{"formula": "gas-phase reaction In(OtBu)3 + H2S → In(OtBu)2(SH) + tBuOH", "xc": "PBE0-D3(BJ)", "remark": "not checked against measurements; the reactants first form a complex; the barrier from the reactants' complex may be much higher", "ΔH^‡ at 298 K for one step, referenced to isolated reactants [kJ/mol]": -52.0, "activation entropy ΔS‡ at 298 K and 1 bar, elementary step, referenced to the isolated reactants [J/(mol K)]": -153}
{"formula": "vapor-phase ligand metathesis of AlH(CH3)2 with SiCl4 giving AlH(CH3)Cl and SiCl3CH3", "xc": "ωB97M-V//ωB97X-D3(BJ)", "remark": "not checked against measurements", "enthalpy of activation at 298 K (singlet pathway, from separated reactants) [kJ/mol]": 76.2}